{"formula": "PbCaH₄ (lead calcium hydride)", "sg": "Pmn2₁", "xc": "PBEsol", "crystal density [g cm⁻³]": 5.620, "average nearest-neighbor distance [Å]": 2.279, "cell parameter a [Å]": 3.615, "b [Å]": 5.796, "cell parameter along the c axis [Å]": 7.088, "⟨d_NN⟩ (Pb site, 9-fold coordination) [Å]": 2.500}
{"formula": "aluminum tantalate", "sg": "P-4m2", "observed": "AlTaO4 (alumotantite, Pbcn): density = 7.47 g/cm³", "xc": "PBE", "crystal density [g cm⁻³]": 7.492, "average nearest-neighbor distance [Å]": 1.913, "cell parameter a [Å]": 3.405, "cell parameter along the c axis [Å]": 5.199, "⟨d_NN⟩ (Al site, 4-fold coordination) [Å]": 1.915}
{"formula": "intermetallic Pt₅Co₄Pd", "sg": "P4/m", "xc": "PBEsol", "crystal density [g cm⁻³]": 16.21, "average nearest-neighbor distance [Å]": 2.550, "cell parameter a [Å]": 7.091, "cell parameter along the c axis [Å]": 2.684, "d_avg (Pt site to first-shell neighbours) [Å]": 2.778}
{"formula": "NiCoC2O6", "sg": "R-3", "xc": "LDA", "crystal density [g cm⁻³]": 4.663, "average nearest-neighbor distance [Å]": 1.435, "cell parameter a [Å]": 4.545, "cell parameter along the c axis [Å]": 14.19, "⟨d_NN⟩ (Ni site, 6-fold coordination) [Å]": 2.019}